{"formula": "SbAsN2", "case": "two-dimensional structure", "xc": "SCAN", "remark": "doubtful: it includes the strain energy of another functional's geometry", "mixing enthalpy ΔH_mix with respect to AsN and SbN in the same 2D structure [meV/atom]": -3.601}
{"formula": "Hf9Ta3In10", "sg": "C2/m, #12", "xc": "SevenNet-0 (machine-learned potential)", "bulk modulus B0 [GPa]": 112}
{"formula": "MnCo2", "sg": "P-3m1", "xc": "PBEsol", "V/N [A^3/atom]": 10.0}
{"formula": "KSbSe2(001) surface", "sg": "P2/c, #13", "case": "18.8 Å film", "xc": "HSE06@PBE", "remark": "doubtful: the step to a band edge, which was taken from another method's bands, may not hold here", "calculated band gap [eV]": 1.85}
{"formula": "Ni2AsBi(11-20) surface", "sg": "P-6m2, #187", "case": "5.7 Å film", "xc": "PBE", "E_vac − EF [eV]": 4.50}
{"formula": "indium monochloride (InCl)", "sg": "Cmcm, #63", "case": "(001)-oriented surface, 6.7 Å film", "xc": "r²SCAN", "EA [eV]": 3.08}
{"formula": "ordered In0.25Ga0.25Al0.5N", "sg": "Pm, #6", "case": "Mg substituting for Al (site 2 of 2), 1 in 8", "xc": "PBE", "substitution energy E_sub [eV]": 2.46}
{"formula": "lithium chromate(V) (Li3CrO4)", "sg": "Pmn21, #31", "case": "F substituting for O (site 2 of 3), 12.5% F", "xc": "PBEsol", "calculated width of the largest electronic gap close to EF [eV]": 2.375, "calculated ε(lowest unoccupied) − ε(highest occupied) [eV]": 0.000}
{"formula": "EuCd2As2", "sg": "P-3m1, #164", "case": "Ba substituting for Eu, 1 in 6", "xc": "PET-OMat-S (machine-learned potential)", "substitution energy E_sub [eV]": 0.19}
{"formula": "ordered Cd0.8Hg0.2S(11-20) surface", "sg": "R3m, #160", "case": "8.4 Å film", "xc": "Stillinger-Weber (force field)", "γ_surf [J m-2]": 0.87}
{"formula": "AlB2", "sg": "P6/mmm", "case": "Cd substituting for Al, 1 in 8", "xc": "r²SCAN", "substitution energy E_sub [eV]": 2.56}
{"formula": "Na9CdAg17", "sg": "P-62m", "xc": "PBEsol", "cell parameter a [Å]": 8.423, "c-axis lattice parameter [Å]": 8.439}
{"formula": "rubidium tetrahydridoborate (RbBH4)", "case": "film, in (001) orientation,, about 10 Å thick (on the ordered crystal's own axes), with Cl for the outermost H", "xc": "optB88-vdW", "EA [eV]": 2.41}
{"formula": "hafnium(IV) silicate (HfSiO4)", "sg": "Cmmm, #65", "case": "(010)-oriented surface, 6.5 Å film", "xc": "PBE0@PBE", "calculated direct band gap [eV]": 4.673}
{"formula": "ordered Ge0.875Si0.125", "sg": "P3m1, #156", "case": "neutral Ge vacancy (site 4 of 7), 32-atom cell, Si-rich", "xc": "PBE", "formation energy [eV]": 2.21}
{"formula": "Hf3S2Se2Te2", "case": "neutral Te vacancy in a sheet, 27-atom cell, from the pure elements", "xc": "PET-OMat-S (machine-learned potential)", "formation energy [eV]": 2.16}
{"formula": "SiGeAsP", "case": "sheet", "xc": "PBE", "mean nearest-neighbour (NN) spacing [Å]": 2.351, "vertical height h between the lowest and highest atoms [Å]": 4.957, "cell parameter a [Å]": 3.667, "b-axis lattice constant [Å]": 21.39, "mean nearest-neighbour (NN) distance of germanium for a coordination number of 4 [Å]": 2.426, "mean nearest-neighbour (NN) distance of silicon for a coordination number of 4 [Å]": 2.370}
{"formula": "ordered Zr0.5Ti0.5PdSi2", "sg": "Pm, #6", "case": "As substituting for Si (site 1 of 4), 1 in 16", "xc": "PBEsol", "substitution energy E_sub [eV]": -0.03}
{"formula": "Cd2ZnTe3", "sg": "I-4m2, #119", "xc": "PBEsol", "cell parameter a [Å]": 4.489, "c-axis lattice parameter [Å]": 19.12}
{"formula": "trigonal elemental selenium", "sg": "P3221, #154", "case": "neutral H interstitial, 27-atom cell", "xc": "PBE+D3(BJ)", "max. displacement of host atoms [Å]": 0.305}
{"formula": "ordered Cd0.5Hg0.5S", "sg": "R3m, #160", "case": "neutral Cd vacancy, 28-atom cell", "xc": "AM05", "calculated width of the largest electronic gap close to EF [eV]": 0.420, "calculated ε(lowest unoccupied) − ε(highest occupied) [eV]": 0.000}
{"formula": "Ca2ZnN2", "sg": "I4/mmm, #139", "case": "neutral N vacancy, 25-atom cell, from the pure elements", "xc": "PBEsol", "formation energy [eV]": 1.69}
{"formula": "WNi(101) surface", "sg": "P4/mmm, #123", "case": "10.8 Å film", "xc": "PBEsol", "electronic DOS in a window of about ±0.2 eV centered on the Fermi energy [states/eV per atom]": 0.803}
{"formula": "Hf4Sn2SiGeO16", "sg": "P-4m2", "xc": "PBEsol", "formation energy [eV/atom]": -2.72}